DFT results

Q: What does r2SCAN+rVV10 give for a surface Cu atom (bonded to 8 Cu, and to O of the adsorbate; 0.1 Å above the adsorbate-free surface's top heavy atom; one of 2 alike) beside intact adsorbed iPrOH on clean Cu(100) (areal coverage of 0.99 per square nanometer)?
A: The lower end of the Cu–Cu bond-length range is 2.48 Å, the maximum Cu–Cu bond length is 2.62 Å and the distance from surface Cu to the bonded O atom of the adsorbate is 2.24 Å.